Computed values

PbSnO2 in R3m (-3% biaxial strain in the (0001) plane) was studied in DFT (PBE), where its computed lowest direct bandgap equals 1.259 eV.
Within DFT (PBE), LaZn3C2 in P6/mmm is found to have a computed energy band gap of 0.00 eV.
romarchite (SnO) (+1.6% biaxial strain in the (001) plane, other dimensions held) was studied in PBE+D3(BJ), where its strain energy equals 4.177 meV/atom and its ⟨σ∥⟩ (tension positive) equals 2.631 GPa.
L12 MnNi3 was studied in SevenNet-l3i5 (machine-learned potential), where its formation energy per atom equals -0.10 eV per atom.